Calculated properties

## Al<sub>4</sub>NAs<sub>3</sub> (Amm2, #38)
r2SCAN-L results
volume per atom: 19 Å³/atom

## K<sub>2</sub>HSeI (P2<sub>1</sub>/m, #11)
r²SCAN results
volume per atom: 33 Å³/atom